Simulation summary

With transition-state theory on ωB97M-V//r²SCAN+rVV10, we obtain for HfCl4 adsorbed on AlN(0001), with NH2 on three in four of the top Al atoms and NH3 on the rest (1.00 nm² cell, gas at 10 Pa) (remark: not checked against measurements; the polar slab has an unscreened field) a log10 θ<sub>mol</sub>,eq (fractional, non-reactive) at 250 °C of 0.0.
Calculations on Mo(CO)6 adsorbed on a full inhibitor layer of hexanethiol (bound by HexSH + OH* → C6H13S* + H2O; 4.5 per nm²), less one molecule per cell, on amorphous Al<sub>2</sub>O<sub>3</sub> with 7.2 OH per 100 Å² of surface (1.11 nm² slab cell, gas phase at 10 Pa) with transition-state theory on optB88-vdW//r²SCAN+rVV10 (remark: not checked against measurements; one patch of a glass that a learned potential made; the slab has a lower form; with estimated vibrations) yield a log10 θ<sub>mol</sub>,eq (fractional, non-reactive) at 250 °C of -6.3.
With transition-state theory on r²SCAN+rVV10, we obtain for (2,4-dimethylpentadienyl)(ethylcyclopentadienyl)ruthenium adsorbed on a full inhibitor layer of acetylacetone (enol) (bound by Hacac → C5H7O2* + ½ H2; 2.5 per nm²), less one molecule per cell, on bare Ru(0001) (1.57 nm² cell, gas at 10 Pa) (remark: not checked against measurements; with estimated vibrations) a log10 θ<sub>mol</sub>,eq (fractional, non-reactive) at 250 °C of -5.4.
Calculations on (1-ethyl-1,4-cyclohexadiene)(ethylbenzene)ruthenium adsorbed on a full inhibitor layer of acetylacetone (enol) (bound by Hacac → C5H7O2* + ½ H2; 3.4 per nm²) on bare TiN(100) slab (1.78 nm² slab cell, gas phase at 10 Pa) with transition-state theory on optB88-vdW//r²SCAN+rVV10 (remark: not checked against measurements; with estimated vibrations) yield a log10 θ<sub>mol</sub>,eq (fractional, non-reactive) at 250 °C of -7.5.
Calculations on bis(cyclopentadienyl)dimethylhafnium adsorbed on a full inhibitor layer of (dimethylamino)trimethylsilane (bound by SiMe3(NMe2) + H* → SiC3H9* + C2H7N; 2.5 per nm²) on amorphous HfO<sub>2</sub> with 6.7 OH per 100 Å² of surface (1.19 nm² slab cell, gas phase at 10 Pa) with transition-state theory on ωB97M-V//r²SCAN+rVV10 (remark: not checked against measurements; one patch of a glass that a learned potential made; with estimated vibrations) yield a log10 θ<sub>mol</sub>,eq (fractional, non-reactive) at 250 °C of -6.2.
Calculations on RuO4 adsorbed on a full inhibitor layer of benzotriazole (bound by benzotriazole + NH2* → C6H4N3* + NH3; 3.4 per nm²) on amorphous Si<sub>3</sub>N<sub>4</sub> film surface with NH<sub>2</sub> and NH site densities of 4.3 and 4.3 nm⁻², respectively (1.16 nm² slab cell, gas phase at 10 Pa) with transition-state theory on r²SCAN+rVV10 (remark: not checked against measurements; one patch of a glass that a learned potential made; the slab has a lower form; with estimated vibrations) yield a log10 θ<sub>mol</sub>,eq (fractional, non-reactive) at 250 °C of -5.2.
Calculations on HCOOH adsorbed on clean Cu(111) surface (0.88 nm² slab cell, gas phase at 10 Pa) with transition-state theory on r²SCAN+rVV10 yield a log10 θ<sub>mol</sub>,eq (fractional, non-reactive) at 250 °C of -6.4.
With transition-state theory on r²SCAN+rVV10, we obtain for SiH3Cl adsorbed on pristine Ge(100) with tilted dimers in a p(2×2) arrangement (1.28 nm² slab cell, gas phase at 10 Pa) a log10 θ<sub>mol</sub>,eq (fractional, non-reactive) at 250 °C of -7.4.
Calculations on MoCl5 adsorbed on a full inhibitor layer of aniline (bound by aniline → aniline*; 1.8 per nm²), less one molecule per cell, on clean Pt(111) surface (1.67 nm² slab cell, gas phase at 10 Pa) with transition-state theory on optB88-vdW//r²SCAN+rVV10 (remark: not checked against measurements; with estimated vibrations) yield a log10 θ<sub>mol</sub>,eq (fractional, non-reactive) at 400 °C of 0.0.
With transition-state theory on ωB97M-V//r²SCAN+rVV10, we obtain for tetraisopropoxohafnium adsorbed on a full inhibitor layer of (dimethylamino)trimethylsilane (bound by SiMe3(NMe2) + H* → SiC3H9* + C2H7N; 2.8 per nm²) on amorphous SiO<sub>2</sub> with 4.1 OH per 100 Å² of surface (1.45 nm² slab cell, gas phase at 10 Pa) (remark: not checked against measurements; one patch of a glass that a learned potential made; the slab has a lower form; with estimated vibrations) a log10 θ<sub>mol</sub>,eq (fractional, non-reactive) at 250 °C of -7.9.
Calculations on bis(ethylcyclopentadienyl)ruthenium adsorbed on a full inhibitor layer of butanethiol (bound by BuSH + OH* → C4H9S* + H2O; 5.2 per nm²), less one molecule per cell, on amorphous InGaZnO<sub>4</sub> with 6.9 OH per 100 Å² of surface (1.16 nm² slab cell, gas phase at 10 Pa) with transition-state theory on r²SCAN+rVV10 (remark: not checked against measurements; one patch of a glass that a learned potential made; the slab has a lower form; with estimated vibrations) yield a log10 θ<sub>mol</sub>,eq (fractional, non-reactive) at 250 °C of -8.5.
Calculations on tetrakis(ethylmethylamido)hafnium adsorbed on Cu<sub>2</sub>O(100) slab with 5.6 bridge-bonded OH per nm² (native Cu oxide model) (1.43 nm² slab cell, gas phase at 10 Pa) with transition-state theory on optB88-vdW//r²SCAN+rVV10 (remark: not checked against measurements) yield a log10 θ<sub>mol</sub>,eq (fractional, non-reactive) at 250 °C of -3.8.